{"formula": "InS", "sg": "#194", "case": "freestanding sheet, 1-layer slab", "xc": "DFT (r2SCAN)", "electron affinity [eV]": 4.33}
{"formula": "BiSbTe₃", "sg": "#11", "case": "freestanding sheet, 2-layer", "xc": "HSEsol", "electron affinity [eV]": 4.39}
{"formula": "3C-SiC(110) surface", "case": "d_slab = 15.4 Å, hydrogen termination", "xc": "DFT (PBE)", "electron affinity [eV]": 3.39}
{"formula": "TiO₂(B)", "case": "(100) face, 5.9 Å thick film", "measured": "TiO2 (phase not stated): electron affinity = 4.2 eV (approximate, solar cell photoanode)", "xc": "hybrid DFT (HSE06)", "electron affinity [eV]": 4.03}
{"formula": "Ga₂InP₃(110) surface", "sg": "#36", "case": "11.6 Å thick film", "xc": "DFT (LDA)", "electron affinity [eV]": 4.06}
{"formula": "ordered Sn₀.₅Ge₀.₅O₂(010) surface", "sg": "#65", "case": "13.1 Å thick film", "xc": "DFT (PBEsol)", "electron affinity [eV]": 6.50}
{"formula": "corundum-type In₂O₃(0001) surface", "case": "4.9 Å thick film", "measured": "In2O3 (Ia-3): electron affinity = 4.45 eV", "xc": "PBE+rVV10L", "electron affinity [eV]": 4.53}
{"formula": "ordered GeS₀.₅Se₀.₅", "sg": "#26", "case": "freestanding sheet, 2-layer", "xc": "DFT (LDA)", "remark": "doubtful", "electron affinity [eV]": 3.75}
{"formula": "In5P2AsSb2", "sg": "R3m", "case": "(11-20) surface, 6.5 Å film", "xc": "DFT (PBEsol)", "electron affinity [eV]": 4.56}
{"formula": "SnGe₂SeTe₂(112̄0) surface", "sg": "#156", "case": "6.3 Å thick film", "xc": "DFT (PBE)", "electron affinity [eV]": 4.21}
{"formula": "SnHfS₄", "sg": "#12", "case": "freestanding sheet, 2-layer", "xc": "PBE+D3(BJ)", "electron affinity [eV]": 6.20}
{"formula": "Cd3SSeTe", "sg": "Imm2", "case": "(100) surface, 8.9 Å film", "xc": "revTPSS", "electron affinity [eV]": 4.16}